Crystal & Symmetry & Case & Theory & Remark & Result \\
\hline
Nb5Pd4As4 & I4/m & r2SCAN structure & r²SCAN + Boltzmann transport with a constant mean free path & not checked against measurements & transverse ordinary magnetoresistance Δρ/ρ$_0$ (three-axis mean, B × mean free path = 100 T·nm) 2.2 %; transverse ordinary magnetoresistance Δρ/ρ$_0$ (three-axis mean, B × mean free path = 1000 T·nm) 63 %; orbital Δρ/ρ (B ∥ I, three-axis average, Bℓ = 100 T nm) 0.86 %; orbital Δρ/ρ (B ∥ I, three-axis average, Bℓ = 1000 T nm) 20 % \\
zinc-blende SiGe & F-43m & Ga on Si's site next to a vacancy of Si, an ordered alloy, net spin 1 μB at charge -2 and 0 μB at charge -3 & HISS & the same atoms are lower as another defect; the pair isn't bound at some charges; such values missed their lab check & Franck–Condon shift d$_{FC}$ in charge state -2, from the geometry of charge state -3 0.16 eV; electron–phonon coupling strength (Huang–Rhys factor) in charge state -2, from the geometry of charge state -3 10; accepting-mode phonon energy ħΩ for charge state -2, along the -2/-3 configuration coordinate 15 meV; Franck–Condon shift d$_{FC}$ in charge state -3, from the geometry of charge state -2 0.16 eV; electron–phonon coupling strength (Huang–Rhys factor) in charge state -3, from the geometry of charge state -2 10; accepting-mode phonon energy ħΩ for charge state -3, along the -2/-3 configuration coordinate 15 meV \\
OH-terminated amorphous InGaZnO$_4$ (restructured, HCl uptake of 5.2 molecules nm⁻²) & - & periodic surface cell, 1.16 nm² in area & RPBE//r²SCAN+rVV10 & a rebuilt layer, which a real surface needn't reach; one patch of a glass that a learned potential made & modification-induced vacuum level shift, measured against the potential deep inside the slab 1.55 eV \\
amorphous In-Ga-Zn-O (In:Ga:Zn = 1:2:1) & - & O atom (bonded to 1 In and 2 Ga at 1.85 to 2.06 Å), quenched sample no. 2, free of defects & HSE06 on r²SCAN geometries & such values missed their lab check; a learned potential made the glass & electric quadrupole coupling constant C_Q of the O-17 nucleus 6.35 MHz \\
wurtzite GaN with Hf on 12.5% of the cation sites and compensating vacancies on 4.17% of the cation sites & - & stress-free, one quasi-random Ga40Hf6N48 cell & DFT-PBEsol & not checked against measurements & longitudinal bulk acoustic wave velocity along the c axis, open circuit 6.55 km/s \\
CNH$_2$* → CNH* + H* on Cu(111) & - & - & harmonic transition-state theory on optB88-vdW//rev-vdW-DF2 & the same calculation in rev-vdW-DF2 missed its lab check on barriers & log10 of the forward rate constant in s⁻¹ at 200 °C -1.1; log10 of the forward rate constant in s⁻¹ at 300 °C 1.3; log10 of the forward rate constant in s⁻¹ at 400 °C 3.1; 300 °C reverse rate constant per site at unit coverages, log10(k/s⁻¹) -0.3 \\
monoclinic InAl$_7$N$_8$ (indium aluminum nitride) & Cm & Si at an interstitial site ($\mathrm{Si_{i}}$), ordered alloy & DD-RSH-CAM & a lower state may be missing; the guest may have taken a host atom's site; not converged with the cell's size; this method missed its lab check & (4+/2+) thermodynamic transition level above the valence band edge 3.13 eV; (4+/2+) thermodynamic transition level below the conduction band edge 2.09 eV \\
hexagonal dihafnium sulfide & P6$_3$/mmc & after r2SCAN structural relaxation & r²SCAN+SOC & - & mean Fermi velocity v$_F$ 4.22 ×10⁵ m/s \\
monoclinic hafnium zirconate & Pc & substitutional Pt on the Hf site ($\mathrm{Pt_{Hf}}$), spin-polarized, total moment 0 μB at charge state -2 and 1 μB at charge state -3, not the lowest-energy structure but a metastable one at charge state -2 & DD-r²SCAN & it has rearranged away from the named sites; one charge is never the lowest (negative U); the host also self-traps holes; such values missed their lab check & classical (Franck-Condon) emission energy for radiative hole capture at charge -3 2.60 eV; vertical valence-band-to-defect transition energy, initial charge -2 6.20 eV \\
amorphous indium-zinc oxide (1:1 In:Zn) & - & O atom (neighbours In at 2.08 Å (which has 5 O), In at 2.10 Å (5 O), In at 2.21 Å (6 O), In at 2.29 Å (5 O)), melt-quench model no. 3, without defects, 1 eV smearing, energy calibration from the experimental ZnO peak position & r²SCAN with half a core hole & such values missed their lab check; a learned potential made the glass & oxygen K-edge photoabsorption onset (defined by σ reaching 0.25 Mb) 531.26 eV; O K-edge XAS centroid (528–548 eV) 538.68 eV; O K-edge XAS peak position (1st of 2 peaks) 533.2 eV; O K-edge absorption peak energy (2nd of 2 peaks) 537.1 eV \\
AlMe3 adsorbed on hydroxylated anatase TiO2(001), with 4.7 terminal OH per nm² & - & molecular adsorption, coverage 0.78 nm⁻² & HSE06-D3//r²SCAN+rVV10 & not checked against measurements; the real surface's reconstruction is left out; at best metastable, as a reacted form is lower in r2SCAN+rVV10 & adsorption energy with respect to half a free trimethylaluminium dimer -0.94 eV \\
3C-carborundum & F-43m & substitutional Er on the Si site ($\mathrm{Er_{Si}}$), charge state -1, free-carrier scattering neglected, defect concentration 1 × 10²⁰ cm⁻³ & PBEsol (partly with r²SCAN force constants) + T-matrix and Boltzmann transport & the same calculation in r2SCAN missed its lab check on dopants that give free carriers; the defect's scattering is probably a little low; from a small supercell, whose images affect the defect strongly & mean defect-induced phonon scattering rate at 2 THz 6.9 ns⁻¹; mean defect-induced phonon scattering rate at 3 THz 810 ns⁻¹; mean defect-induced phonon scattering rate at 4 THz 150 ns⁻¹; mean defect-induced phonon scattering rate at 6 THz 71 ns⁻¹; mean defect-induced phonon scattering rate at 8 THz 100 ns⁻¹; mean defect-induced phonon scattering rate at 12 THz 78 ns⁻¹ \\
clean Si(001)-2×1, with one P atom in the nearest like top site that isn't bonded to the site & - & reaction GeH4(g) → GeH3* + H* (dissociative adsorption) at the two atoms of one dimer (bare Si and bare Si), 2.36 nm² cell & r²SCAN+rVV10 & not checked against measurements & reactant adsorption energy (negative if bound) -0.40 eV; overall reaction energy, from the separated reactants to the product -2.45 eV \\
reaction W((CH3)3CN)2(N(CH3)2)2* + H* → W((CH3)3CN)2(N(CH3)2)* + HN(CH3)2* on Si-terminated tetragonal WSi2(112) & - & - & optB88-vdW//rev-vdW-DF2 & this method puts whole depositions too far uphill & reaction energy relative to isolated adsorbed species, without coadsorbate interactions -0.86 eV \\
β-Si3N4 & P63/m & B on Si's site next to C on Si's site, charge +1, spin 1, about Cs symmetry, nucleus: Si with 4 N at 1.73 to 1.75 Å, 3.15 Å from the atom with the most spin, mean of 2 alike & PBEsol on HSE06 geometries & the isotropic part lacks core polarization & ²⁹Si isotropic hyperfine coupling constant 3.33 MHz; ²⁹Si anisotropic HFCC A$_{aniso}$ (A∥ = A$_{iso}$ + 2A_aniso) -0.48 MHz \\
bare Ru(0001) & - & reaction OctSH → C8H17S* + H* (by C-H scission; OctSH = 1-octanethiol), 1.57 nm² cell, gas at 10 Pa & transition-state theory on rev-vdW-DF2//r²SCAN+rVV10 & this method missed its lab check on sticking probabilities; crowded by its periodic images; with estimated vibrations & log10(k/s⁻¹) from the adsorbed state at 250 °C 6.5 \\